First-principles data

Crystal & Case & Method & Remark & Result \\
\hline
atomic N on the Si-terminated hexagonal MoSi2(10-11) surface & the most weakly bound atom of an adsorbed layer of 9.8 N atoms/nm² (7 per cell), with the others left on the surface, most stable site & rev-vdW-DF2 & the layer reconstructs the surface, and other reconstructions may be lower & frozen-host frequency of the lowest-lying of the three vibrational modes of the nitrogen atom 397 cm^-1; middle of the three vibrational frequencies of N (host atoms fixed) 536 cm^-1; frozen-host frequency of the hardest of the three vibrational modes of the nitrogen atom 714 cm^-1 \\
single N atom inserted into amorphous Ta$_{50}$N$_{32}$O$_{18}$ & in one cell, at the most stable site, with nearby atoms Ta 1.98, Ta 2.01, Ta 2.10, Ta 2.16 Å away & r2SCAN & a most stable site has a host atom moved to another place, and a lower one may have been missed; a learned potential made the glass & N vib. freq. (lowest of 3, fixed host) 442 cm^-1; N vibrational frequency (host atoms fixed, middle of three modes) 512 cm^-1; N vib. freq. (highest of 3, fixed host) 742 cm^-1 \\
saddle-point configuration for an inward N hop at the Sc-terminated ScSi(010) surface & axes c < a < b, the most weakly bound atom of an adsorbed layer of 5.2 N atoms/nm² (3 per cell), with the others left on the surface, between its most stable site on the surface and that up to 2.15 Å deep & rev-vdW-DF2 & - & lower of the two N vibrational frequencies perpendicular to the path (host atoms fixed) 503 cm^-1; upper transverse-mode frequency of nitrogen in the rigid-lattice approximation 760 cm^-1 \\